Simulation summary

Q: What does DFT-r2SCAN give for PtSr (No. 194)?
A: The share of sunlight that a flat surface absorbs is 56 %, the plasmonic quality −ε1/ε2 at 633 nm is 0.00, the reflectance at 633 nm is 34 % and the transmittance of daylight through a film 10 nm thick is 60 %.

Q: What does r2SCAN+rVV10 give for NbCrN (No. 129)?
A: The share of sunlight that a flat surface absorbs is 45 %, the plasmonic quality −ε1/ε2 at 633 nm is 0.00 and the reflectance at 633 nm is 49 %.

Q: What does DFT-r2SCAN give for InAu<sub>2</sub>Ac (No. 225)?
A: The share of sunlight that a flat surface absorbs is 29 %, the plasmonic quality −ε1/ε2 at 633 nm is 1.32, the reflectance at 633 nm is 73 % and the transmittance of daylight through a film 10 nm thick is 47 %.

Task: estimate the DFT-r2SCAN result for Al<sub>16</sub>Rh<sub>7</sub>Li<sub>6</sub> (No. 225).
Answer: share of sunlight that a flat surface absorbs 40 %, plasmonic quality −ε1/ε2 at 633 nm 0.73, reflectance at 633 nm 59 %, transmittance of daylight through a film 10 nm thick 51 %, contrast of the reflectance between polarisations at 633 nm 0 points and ratio of the second-greatest to the greatest of the three principal plasma energies 1

Task: estimate the DFT-r2SCAN result for Ti<sub>5</sub>Ba<sub>4</sub>P<sub>2</sub>O<sub>9</sub> (No. 123).
Answer: share of sunlight that a flat surface absorbs 72 %, transmittance of daylight through a film 200 nm thick 6 %, ratio of the second-greatest to the greatest of the three principal plasma energies 1, reflectance at 555 nm 18 %, plasmonic quality −ε1/ε2 at 555 nm 0.00 and contrast of the reflectance between polarisations at 555 nm 0 points

Q: What does DFT-r2SCAN give for GaZn<sub>4</sub>Cu<sub>5</sub> (No. 129)?
A: The share of sunlight that a flat surface absorbs is 22 %, the plasmonic quality −ε1/ε2 at 800 nm is 7.54, the reflectance at 800 nm is 95 %, the transmittance of daylight through a film 10 nm thick is 37 %, the contrast of the reflectance between polarisations at 800 nm is 1 points and the ratio of the second-greatest to the greatest of the three principal plasma energies is 1.

Q: What does DFT-r2SCAN give for Ca2MgCd2 (P4/mbm)?
A: The share of sunlight that a flat surface absorbs is 23 %, the plasmonic quality −ε1/ε2 at 633 nm is 1.98, the reflectance at 633 nm is 80 % and the transmittance of daylight through a film 10 nm thick is 51 %.

Task: estimate the DFT-r2SCAN result for AlPdLi<sub>2</sub> (No. 216).
Answer: share of sunlight that a flat surface absorbs 16 %, plasmonic quality −ε1/ε2 at 633 nm 3.42, reflectance at 633 nm 87 %, transmittance of daylight through a film 10 nm thick 52 %, contrast of the reflectance between polarisations at 633 nm 0 points and ratio of the second-greatest to the greatest of the three principal plasma energies 1

Task: estimate the DFT-r2SCAN result for GaSrGe (No. 187).
Answer: share of sunlight that a flat surface absorbs 54 %, plasmonic quality −ε1/ε2 at 532 nm 0.00, reflectance at 532 nm 41 %, transmittance of daylight through a film 10 nm thick 35 % and contrast of the reflectance between polarisations at 532 nm 20 points

Q: What does r2SCAN+rVV10 give for ThTe (No. 221)?
A: The share of sunlight that a flat surface absorbs is 50 %, the plasmonic quality −ε1/ε2 at 532 nm is 0.00, the reflectance at 532 nm is 36 % and the transmittance of daylight through a film 10 nm thick is 45 %.

Task: estimate the r2SCAN+rVV10 result for Sn5Sb4Te3 (P3m1).
Answer: share of sunlight that a flat surface absorbs 24 %, plasmonic quality −ε1/ε2 at 633 nm 0.67, reflectance at 633 nm 74 %, transmittance of daylight through a film 10 nm thick 12 %, contrast of the reflectance between polarisations at 633 nm 1 points and mean ε2 of the transitions between bands from 800 to 2500 nm 61.1

Task: estimate the DFT-r2SCAN result for Cu<sub>4</sub>BaRaAs<sub>4</sub> (No. 123).
Answer: share of sunlight that a flat surface absorbs 52 %, plasmonic quality −ε1/ε2 at 555 nm 0.00, reflectance at 555 nm 36 %, transmittance of daylight through a film 10 nm thick 58 % and contrast of the reflectance between polarisations at 555 nm 44 points

Q: What does DFT-r2SCAN give for Ga<sub>3</sub>Pd<sub>2</sub> (No. 164)?
A: The share of sunlight that a flat surface absorbs is 41 %, the plasmonic quality −ε1/ε2 at 633 nm is 0.00, the reflectance at 633 nm is 55 %, the transmittance of daylight through a film 10 nm thick is 20 %, the contrast of the reflectance between polarisations at 633 nm is 6 points and the mean ε2 of the transitions between bands from 800 to 2500 nm is 19.8.

Task: estimate the DFT-r2SCAN result for MoNbPb<sub>2</sub>S<sub>4</sub> (No. 187).
Answer: share of sunlight that a flat surface absorbs 51 %, plasmonic quality −ε1/ε2 at 633 nm 0.00, reflectance at 633 nm 38 % and transmittance of daylight through a film 10 nm thick 30 %

Q: What does DFT-r2SCAN give for CdPt<sub>2</sub>Sr<sub>2</sub> (No. 71)?
A: The share of sunlight that a flat surface absorbs is 47 %, the plasmonic quality −ε1/ε2 at 633 nm is 0.06, the reflectance at 633 nm is 42 %, the transmittance of daylight through a film 10 nm thick is 38 %, the contrast of the reflectance between polarisations at 633 nm is 28 points and the mean ε2 of the transitions between bands from 800 to 2500 nm is 18.5.

Task: estimate the DFT-r2SCAN result for Lu<sub>3</sub>N<sub>2</sub> (No. 166).
Answer: share of sunlight that a flat surface absorbs 62 %, plasmonic quality −ε1/ε2 at 633 nm 0.00, reflectance at 633 nm 35 % and transmittance of daylight through a film 10 nm thick 58 %